DD-r2SCAN run on wurtzite GaN [#186], Fe(Ga)-H(i) pair, net spin 5 μB at charge +1 and 4 μB at charge 0, in a metastable form at charge +1 (remark: the carrier changes its orbital on the way; one vibration describes it poorly; from an extrapolated curve; such barriers missed their lab check, and real ones can be far lower) finished: classical electron capture barrier at charge +1 from the configuration coordinate diagram = 0.29 eV
HISS run on diamond cubic Si [Fd-3m], N on Si's site next to interstitial Ni, net spin 1 μB at charge 0 and 0 μB at charge -1 (remark: from an extrapolated curve; such barriers missed their lab check, and real ones can be far lower) finished: ΔEb for hole capture, q = -1 (classical, from potential energy curves along the configuration coordinate) = 0.69 eV
r2SCAN run on corundum (Al2O3), Te(O), net spin 1 μB at charge +3 and 0 μB at charge +2, in a metastable form at charge +3 (remark: one charge is never the lowest (negative U); such barriers missed their lab check, and real ones can be far lower) finished: ΔEb for hole capture, q = +2 (classical, from potential energy curves along the configuration coordinate) = 0.02 eV, Marcus activation energy for hole capture by the defect in charge state +2 = 0.01 eV
HISS run on wurtzite ZnO [#186], Cu(Zn), net spin 2 μB at charge +1 and 1 μB at charge 0 (remark: such barriers missed their lab check, and real ones can be far lower) finished: ΔEb for hole capture, q = 0 (classical, from potential energy curves along the configuration coordinate) = 0.09 eV
DD-r2SCAN run on rutile GeO2 [#136], Ir(Ge), net spin 2 μB at charge +1 and 1 μB at charge 0 (remark: such barriers missed their lab check, and real ones can be far lower) finished: classical electron capture barrier at charge +1 from the configuration coordinate diagram = 1.72 eV, Marcus barrier height for electron trapping at the defect with charge +1 = 1.74 eV, ΔEb for hole capture, q = 0 (classical, from potential energy curves along the configuration coordinate) = 0.47 eV, Marcus activation energy for hole capture by the defect in charge state 0 = 0.45 eV
r2SCAN run on α-quartz SiO2, Hf(Si)-F(i) pair, net spin 0 μB at charge +1 and 1 μB at charge 0, in a metastable form at charge +1 (remark: the same atoms are lower as another defect; one vibration describes it poorly; one charge would lose its carrier to a band; from an extrapolated curve; such barriers missed their lab check, and real ones can be far lower) finished: classical electron capture barrier at charge +1 from the configuration coordinate diagram = 0.98 eV
HISS run on monoclinic ZrO2 [P21/c], Se on O's site, on the O site with 4 Zr neighbours at a mean 2.21 Å, net spin 0 μB at charge +6 and 1 μB at charge +5, in a metastable form at charge +6 (remark: it has rearranged away from the named sites; one charge is never the lowest (negative U); an unsure charge correction; the carrier changes its orbital on the way; one vibration describes it poorly; the host also self-traps holes; such barriers missed their lab check, and real ones can be far lower) finished: ΔEb for hole capture, q = +5 (classical, from potential energy curves along the configuration coordinate) = 0.29 eV, Marcus activation energy for hole capture by the defect in charge state +5 = 0.18 eV
HSE06 run on sinoite (Si2N2O), F(O), net spin 0 μB at charge +1 and 1 μB at charge 0 (remark: one charge is never the lowest (negative U); one vibration describes it poorly; such barriers missed their lab check, and real ones can be far lower) finished: ΔEb for hole capture, q = 0 (classical, from potential energy curves along the configuration coordinate) = 1.01 eV
r2SCAN run on monoclinic HfO2, V(O)-H(i) pair, on the O site with 4 Hf neighbours at a mean 2.20 Å, net spin 1 μB at charge 0 and 0 μB at charge -1, in a metastable form at charge 0 (remark: one charge is never the lowest (negative U); one vibration describes it poorly; from an extrapolated curve; such barriers missed their lab check, and real ones can be far lower) finished: classical electron capture barrier at charge 0 from the configuration coordinate diagram = 0.15 eV, Marcus barrier height for electron trapping at the defect with charge 0 = 0.11 eV
HSE06 run on bixbyite In2O3, Mg(In)-V(In) pair, on the In site with 6 O neighbours at a mean 2.18 Å and the In site with 6 O neighbours at a mean 2.19 Å, net spin 4 μB at charge +2 and 3 μB at charge +1 (remark: the same atoms are lower as another defect; the host also self-traps holes; from an extrapolated curve; such barriers missed their lab check, and real ones can be far lower) finished: ΔEb for hole capture, q = +1 (classical, from potential energy curves along the configuration coordinate) = 0.07 eV, Marcus activation energy for hole capture by the defect in charge state +1 = 0.07 eV
HISS run on zinc-blende InP [F-43m], Re on In's site, net spin 1 μB at charge +1 and 0 μB at charge 0 (remark: such barriers missed their lab check, and real ones can be far lower) finished: classical electron capture barrier at charge +1 from the configuration coordinate diagram = 1.72 eV, Marcus barrier height for electron trapping at the defect with charge +1 = 1.93 eV, ΔEb for hole capture, q = 0 (classical, from potential energy curves along the configuration coordinate) = 0.88 eV, Marcus activation energy for hole capture by the defect in charge state 0 = 0.77 eV
r2SCAN run on hexagonal La2O3 [#164], Cr(La), net spin 1 μB at charge +2 and 2 μB at charge +1 (remark: from an extrapolated curve; such barriers missed their lab check, and real ones can be far lower) finished: classical electron capture barrier at charge +2 from the configuration coordinate diagram = 1.02 eV